{"formula": "intermediate in the aqueous cleavage of the Si-F bond of Si(OH)3-F by acid hydrolysis with H3O⁺", "case": "no further explicit waters, etchant at 1 mol/L, associative path; at this point: adduct", "xc": "ωB97M-V/SMD//B3LYP-D4", "Si-F Wiberg bond order (bond to the leaving group)": 0.62, "intrinsic atomic orbital charge on the central Si [e]": 1.99, "intrinsic atomic orbital charge on the leaving F [e]": -0.58}